Computed values

[r²SCAN+rVV10] clean (0001) surface of ruthenium, surface Ru atom (bonded to 9 Ru, and to Ru of the adsorbate; level with the adsorbate-free surface's top heavy atom; one of 2 alike) beside reacted RuCp2 (split into C10H9Ru (on Ru) and H (on Ru)), θ = 0.99 nm⁻² (remark: other products may be lower): lower end of the Ru–Ru bond-length range = 2.57 angstrom, longest Ru–Ru bond length = 2.73 angstrom, distance from Ru to the bonded Ru atom of the adsorbate = 2.84 angstrom